Calculated properties

Crystal	Case	Functional	Remark	Et − Ev (+2/0), Si0.75Ge0.25 [eV]
V_Si near the SiO2/Si0.75Ge0.25(001) interface (Si0.75Ge0.25 pseudomorphic to Si)	3.5 Å deep in Si0.75Ge0.25, measured from interface 1	TASK	one site in one model; one charge is only metastable; the defect moves or rebonds away from this site; a nearby site is lower; a lower state of another sort isn't counted; includes a wider rearrangement of the stack; the same calculation in HSE06 missed its lab check	-0.30